| compound | space group | system | theory | remark | result | experiment |
|---|---|---|---|---|---|---|
| VNi4Si5 | P3m1 | lattice fixed to that of VPt4Si5 | HSE06 hybrid DFT | - | average DOS within approximately ±0.2 eV of the Fermi level 0.342 states/eV per atom | - |
| In5AlP4As2 | P3m1 | - | r2SCAN meta-GGA | - | atomic volume 25.7 Å^3/atom | - |
| In4BAs4Sb | R3m | - | PET-MAD-S 1.6 (machine-learned potential) | - | atomic volume 26.7 Å^3/atom | - |
| VMn2Si | P4/mmm | +1.5% biaxial strain in the (001) plane | PBEsol+SOC | - | average DOS within approximately ±0.2 eV of the Fermi level 0.795 states/eV per atom; maximum local spin moment 0.565 μB; max. abs. orbital moment on a single atom 0.011 μB | - |
| Mg2Cd2ZnS5 | Imm2 | - | r2SCAN meta-GGA | - | ΔHf -1.17 eV/atom | - |
| ZrNbSi | P-62m | - | SevenNet-l3i5 (machine-learned potential) | without LO-TO splitting | highest optical phonon frequency at Γ 372 cm^-1 | - |
| UNi4In | F-43m | - | DFT (PBEsol) | - | lattice constant a 6.920 Å; mass per unit volume 11.78 g/cc; mean NN distance 2.578 Å | a = 6.89 Å (UNi5 type) |
| Ca2MgAsN | P4/mmm | - | r2SCAN meta-GGA | - | K0 74 GPa | - |
| Ca4Au3Sb | I4/mmm | - | DFT (PBEsol) | - | lowest zone-center optical phonon frequency (negative if imaginary) 36.74 cm^-1 | - |
| SrCuSn | P63/mmc | - | HSE06 hybrid DFT | - | average DOS within approximately ±0.2 eV of the Fermi level 0.544 states/eV per atom | - |
| BaPd2Ga | R-3m | (0001) biaxial strain, ε = -1% | MACE-MPA-0 (machine-learned potential) | - | atomic volume 23.9 Å^3/atom | - |
| Na2InBiI6 | R3 | - | PET-OMat-S (machine-learned potential) | - | lowest zone-center optical phonon frequency (negative if imaginary) 29.12 cm^-1 | - |
| Sn2SeTe | Cm | - | HSE06 hybrid DFT | doubtful: it includes the strain energy of another functional's geometry | ΔHf -0.33 eV/atom | - |
| RuCo2CuAl4 | I4/mmm | -1.5% biaxial strain in the (001) plane | r2SCAN meta-GGA | - | average DOS within approximately ±0.2 eV of the Fermi level 0.256 states/eV per atom; elastic strain energy 4.498 meV atom⁻¹; mean biaxial stress (tension positive) -4.304 GPa | - |
| CdMg3Se4 | I-42m | - | DFT (PBEsol) | - | calculated electronic band gap 1.97 eV | - |
| Ca2Cu3AlGa4 | P-4m2 | - | PET-OMat-S (machine-learned potential) | - | lowest zone-center optical phonon frequency (negative if imaginary) 63.89 cm^-1 | - |